Computed values

C$_{2}$H$_{3}$N$_{5}$O$_{2}$ (P2$_{1}$/c) / r²SCAN+rVV10 shifted to the HSE06 gap / photon energy hν at the 1 per micron onset of direct absorption: 4.85 eV / computed energy difference ΔE (absorption onset minus band gap): 0.03 eV / photon energy hν at the 10 per micron onset of direct absorption: 4.89 eV / direct absorption coefficient at 589 nm: 0.00 per μm / ideal solar cell efficiency η (thickness L = 0.5 μm, direct absorption): 0.0 %